Compound; Symmetry; System; Method; Remark; Result
Lu-doped m-Hf₀.₅Zr₀.₅O₂ (P21/c), 6.25 cat% Lu, with 1.56% compensating O vacancies; -; lattice-matched to the polar phase's (111) plane under 0% biaxial strain, own minimum-energy orientation, cation disorder from a single Hf₁₅Zr₁₅Lu₂O₆₃ SQS; LDA; "not checked against measurements; the monoclinic phase is strongly distorted"; "smallest of the three pseudocubic lattice parameters 5.044 angstrom; median of the three pseudocubic lattice parameters 5.139 angstrom; longest pseudocubic lattice constant 5.315 angstrom"
O monovacancy near the interface of ZnO(112̄0) capped with amorphous Al₂O₃; -; 0.5 Å into the amorphous Al2O3 from interface 1, total charge +2, reaction: H in the O vacancy + H on a nearby anion → the vacancy + H2; HSE06 + transition-state theory with a kT/h prefactor; "one path at one site in one model; not checked against measurements"; "log10 of the ZPE-corrected forward rate constant in s⁻¹ at 125 °C 4.3; log10 of the ZPE-corrected forward rate constant in s⁻¹ at 400 °C 8.1"
clean Ru(0001); -; "reaction Ru(EtCp)2 → C14H17Ru* + H* (by C-H scission; Ru(EtCp)2 = bis(ethylcyclopentadienyl)ruthenium) at a full inhibitor layer of butanoic acid (bound by nPrCOOH → C4H7O2* + ½ H2; 6.3 per nm²), less one molecule per cell,, cell footprint 1.57 nm², gas pressure set to 10 Pa"; transition-state theory on optB88-vdW//r2SCAN+rVV10; "not checked against measurements; an unconfirmed saddle; assumes that the H is carried off; the inhibitors move aside, over an unknown barrier; with estimated vibrations"; "log10 of the net rate per site in s⁻¹ at 150 °C, ignoring competing reactions -19.5; log10 of the net rate per site in s⁻¹ at 250 °C, ignoring competing reactions -16.1; log10 of the net rate per site in s⁻¹ at 350 °C, ignoring competing reactions -13.7"
A15 Mo₃Os; #223; DFT-r2SCAN optimised crystal structure; PBEsol; -; "areal ballistic conductance for transport normal to the (001) plane 0.923 ×10¹⁵ S/m²; areal ballistic conductance for transport normal to the (110) plane 0.973 ×10¹⁵ S/m²; areal ballistic conductance for transport normal to the (111) plane 0.995 ×10¹⁵ S/m²"
4H-SiC; -; B atom occupying a C lattice site, 4H, C(k) site, neutral charge state, 1 unpaired electron, defect concentration 1 × 10²⁰ cm⁻³, directionally averaged; HSE06 (partly with r2SCAN force constants) + T-matrix and Boltzmann transport; "the same calculation in r2SCAN missed its lab check; leaves out scattering by the defect's spin or reorientation; rough, as its electronic state depends on the k-points; the force constants are rough"; "phononic thermal conductivity kph at 200 K 270 W/(m K); phononic thermal conductivity kph at 400 K 136 W/(m K); phononic thermal conductivity kph at 600 K 95.9 W/(m K)"
amorphous Al2O3 with 7.2 OH per nm²; -; "reaction [C4H12NSi]* + Ru(tmm)(CO)3 → [C4H12NSi]Ru(tmm)(CO)2* + CO (Ru(tmm)(CO)3 = tricarbonyl(trimethylenemethane)ruthenium) at a full inhibitor layer of bis(dimethylamino)dimethylsilane (bound by SiMe2(NMe2)2 + H* → SiC4H12N* + C2H7N; 1.8 per nm²), less one molecule per cell,, 1.11 nm² cell, gas at 10 Pa"; transition-state theory on optB88-vdW//r2SCAN+rVV10; "not checked against measurements; an unconfirmed saddle; one patch of a glass that a learned potential made; the slab has a lower form; with estimated vibrations"; "log10 of the net rate per site in s⁻¹ at 150 °C, ignoring competing reactions -13.5; log10 of the net rate per site in s⁻¹ at 250 °C, ignoring competing reactions -11.0; log10 of the net rate per site in s⁻¹ at 350 °C, ignoring competing reactions -9.2"
Ga-Zn-O in the amorphous phase (Ga:Zn at. ratio 5:1); -; "Ga atom (neighbours O at 1.81, 1.84, 1.85 and 1.86 Å; nearest metal Ga at 2.82 Å; 2.36 Å from the defect) at an O vacancy holding two H (charge +1; as two H on metals; the missing O was bonded to 2 Ga and 2 Zn; nearest metals Ga at 2.0 Å, Zn at 2.0 Å, Zn at 2.3 Å, Ga at 2.4 Å and Ga at 3.3 Å)"; LAK on r2SCAN geometries; "a learned potential made the glass; the isotropic part lacks core polarization; this form is never the stable one in HSE06"; "isotropic component of the ⁶⁹Ga hyperfine coupling tensor -24.5 MHz; ⁶⁹Ga principal hyperfine coupling (smallest in magnitude) -21.7 MHz; ⁶⁹Ga hyperfine principal value (intermediate in magnitude) -25.3 MHz; principal ⁶⁹Ga hyperfine coupling constant of largest magnitude -26.5 MHz"
the reaction CHNH* → HCN* + H* on Si-terminated Mo5Si3(110); -; -; optB88-vdW//rev-vdW-DF2; the same calculation in rev-vdW-DF2 missed its lab check; ETS − EIS, with the adsorbed reactant as initial state 1.33 eV
a-InGaZnO₄ cooled at a rate of 270 × 10¹² K/s; -; "O atom (bonded to 1 In, 1 Ga and 1 Zn; 3.72 Å from the defect) at interstitial H (charge -1; as a hydroxyl; nearest metals Zn at 2.4 Å, Zn at 2.5 Å, In at 2.7 Å, In at 2.8 Å and Ga at 3.2 Å)"; r²SCAN; "not checked against measurements; a learned potential made the glass; metals trap two of the electrons, and in HSE06 such forms are almost never as stable as charge +1; without the cell's charged background, about 0.2 eV higher per unit of positive charge; with the core hole its sign may differ"; "initial-state O 1s core-level binding energy shift relative to the O average in the defect-free film 0.06 eV; ΔEB(O 1s, initial state) with respect to the same site in the defect-free cell 0.12 eV"
bare α-quartz SiO2(0001), closed by siloxane bridges; -; reaction BCl3 → BCl2* + Cl* (dissociative adsorption), 1.44 nm² cell; r2SCAN+rVV10; not checked against measurements; E(pre-reaction complex) − E(surface) − E(gas-phase reactant) -0.34 eV
clean W(110); -; "reaction [C4H7O]* + MoO2Cl2 → Cl* + [C4H7O]MoO2Cl* at a full inhibitor layer of butanal (bound by butanal → C4H7O* + ½ H2; 4.0 per nm²), 1.48 nm² supercell"; r2SCAN+rVV10; -; "Bader charge on the reacting W atom in the transition state 0.38 e; Bader charge on the reacting O atom in the transition state -1.21 e; Bader charge on the reacting Mo atom in the transition state 2.28 e; Bader charge on the reacting Cl atom in the transition state -0.63 e"
clean Cu(111); -; "reaction RuCp2 → C10H9Ru* + H* (by C-H scission; RuCp2 = bis(cyclopentadienyl)ruthenium) at a full inhibitor layer of aniline (bound by aniline → C6H6N* + ½ H2; 5.4 per nm²), 1.48 nm² supercell"; r2SCAN+rVV10; "not checked against measurements; a surface atom is drawn up, over an unknown barrier; from a constrained structure, not a true saddle"; "apparent barrier (transition state vs. separated reactants) 3.04 eV; energy barrier with respect to the adsorbed state 3.50 eV; ETS(inhibited) − ETS(uninhibited), each at its best site 2.82 eV"
bare RuAl(110) following bromine adsorption, 4.0 × 10¹⁴ cm⁻² Br added; -; 1.00 nm² surface cell; r2SCAN+rVV10; "from a provisional projection; r2SCAN+rVV10's magnetism here may be an artefact"; "baseline mean ICOHP per surviving Ru–Al back bond, prior to modification, surface Ru that goes on to bond 1 added Br -1.94 eV; final-state average ICOHP of the unbroken back bonds to Al of surface Ru atoms having 1 added Br neighbours -1.84 eV"
the gas-phase reaction IrF5 + SiH4 → IrHF4 + SiH3F; -; -; ωB97M-V//PBE0-D3(BJ); "not checked against measurements; the reactants first form a complex; oxidative addition wasn't searched"; "enthalpy of activation at 298 K (one step, relative to separated reactants) -103.1 kJ mol⁻¹; Gibbs free energy of activation at 298 K and 1 bar (one step, relative to separated reactants) -55 kJ mol⁻¹; Gibbs free energy of activation at 500 K and 1 bar (one step, relative to separated reactants) -23 kJ mol⁻¹; Gibbs free energy of activation at 700 K and 1 bar (one step, relative to separated reactants) 9 kJ mol⁻¹"
a-TiO₂ with an OH site density of 4.1 sites/nm²; -; "reaction [C4H9S]* + Ru(tmm)(CO)3 → [C4H9S]Ru(tmm)(CO)2* + CO (Ru(tmm)(CO)3 = tricarbonyl(trimethylenemethane)ruthenium) at a full inhibitor layer of butanethiol (bound by BuSH + OH* → C4H9S* + H2O; 2.7 per nm²), less one molecule per cell,, 1.46 nm² supercell"; r2SCAN+rVV10; "not checked against measurements; one patch of a glass that a learned potential made"; "reaction energy to the adsorbed products, relative to the separated reactants 0.01 eV; E(separated products) − E(separated reactants) 0.20 eV"
(100) surface of δ-ZnCl₂; -; reaction Zn(acac)2* → Zn vacancy + Zn(acac)2(g) at a top Zn atom (originally bonded to 4 Cl), 1.82 nm² surface cell; rev-vdW-DF2//r2SCAN+rVV10; not checked against measurements; E_des of the etch product 1.50 eV